Task: estimate the harmonic transition-state theory on rev-vdW-DF2 result for the H-transfer step H2O(ad) + hfac(ad) → OH(ad) + hfacH(ad) on the (111) facet of Rh (Hhfac: hexafluoroacetylacetone (enol), hfac: hexafluoroacetylacetonate) (remark: this method missed its lab check on barriers; the saddle is mainly another motion than the bond's breaking).
Answer: log10 of the forward rate coefficient in s⁻¹ per surface site at 200 °C, for unit coverages of the reactants 9.4, log10 of the forward rate coefficient in s⁻¹ per surface site at 300 °C, for unit coverages of the reactants 9.6, log10 of the forward rate coefficient in s⁻¹ per surface site at 400 °C, for unit coverages of the reactants 9.8 and 300 °C reverse rate constant per site at unit coverages, log10(k/s⁻¹) 11.6

Task: estimate the transition-state theory on HSE06-D3(BJ)//r2SCAN+rVV10 result for the reaction C3H9OSi* + H2O → C3H10OSi + OH* at a full inhibitor layer of (diethylamino)trimethylsilane (bound by SiMe3(NEt2) + H* → SiC3H9* + C4H11N; 2.5 per nm²) on amorphous HfO2 with 6.7×10¹⁴ OH/cm² (1.19 nm² supercell, gas pressure 10 Pa) (remark: r2SCAN+rVV10 missed its lab check on layers' densities and losses; one patch of a glass that a learned potential made).
Answer: Arrhenius activation energy for reaction from the adsorbed state (250 °C) 0.83 eV, log k (base 10, k in s⁻¹) for the surface reaction from the adsorbed state at 250 °C 4.0, log10 of the rate constant of the reverse reaction in s⁻¹ at 250 °C 12.3 and log10 γ (γ = reaction probability per collision) at 250 °C -5.3

Q: What does RPBE//rev-vdW-DF2 give for the reaction SiH3I* → SiH2I* + H* on Si/Ti-terminated Ti5Si3(0001) (remark: its magnetic state may differ from rev-vdW-DF2's; the program warned about an electronic state; an adsorbate has partly split; the barrier may be too low, as DFT didn't follow the whole path; it probably has a faster way to split)?
A: The intrinsic activation energy of the surface step, from the adsorbed reactant is 0.41 eV.

Task: estimate the r2SCAN result for a Ga atom (bonded to 4 O at 1.82 to 1.91 Å) in amorphous InGaZnO4 (defect-free, quenched sample 1) (remark: such values missed their lab check; a learned potential made the glass).
Answer: quadrupole interaction constant C_Q of the ⁷¹Ga nucleus 18.8 MHz and electric-field-gradient (EFG) asymmetry η 0.47

Task: estimate the PBEsol on r2SCAN geometries result for a substitutional ruthenium impurity at the tantalum site in Ta2C (tantalum hemicarbide) in P-3m1 (remark: not checked against measurements).
Answer: E_sol(Ru), μ_Ru = E_bulk(Ru), μ_Ta = E_bulk(Ta) 1.59 eV

Task: estimate the DD-RSH-CAM + a hydrogenic model with r2SCAN's band mass result for a substitutional tin impurity at the gallium site in alpha-gallium nitride (remark: this method missed its lab check).
Answer: charge-state transition level (1+/0) referenced to the VBM 3.61 eV and charge-state transition level (1+/0) under the CBM 0.03 eV

Q: What does PBEsol give for F at the asymmetric 52.2° grain boundary (3 -4 0)/(2 -11 10) (Σ75) in fcc Cu (lowest-energy configuration found, 8.34 solute atoms/nm²) (remark: not checked against measurements; the solute changed the boundary's structure)?
A: The E_seg relative to the most stable site in bulk Cu, averaged per solute atom (negative if bound) is -1.55 eV.

Task: estimate the r2SCAN+rVV10 result for H2 adsorbed on W(110) surface covered by half a monolayer of oxygen on triply coordinated sites in a (2×1) pattern (simulation cell cross-section 1.13 nm²) (remark: not checked against measurements).
Answer: adsorption energy of the intact molecule, negative when bound -0.06 eV